Computed values

Q: What does HSE06 on r2SCAN geometries give for an O atom (bonded to 1 In, 1 Ga and 1 Zn; 2.42 Å from the defect) at interstitial H (charge +1; as a hydroxyl; nearest metals Ga at 2.6 Å, In at 2.6 Å, Zn at 2.6 Å, Zn at 2.9 Å and Ga at 3.2 Å) in amorphous InGaZnO₄ (remark: such values missed their lab check; a learned potential made the glass; includes a lasting rearrangement of the glass)?
A: The quadrupole coupling C_Q of ¹⁷O is 5.63 MHz.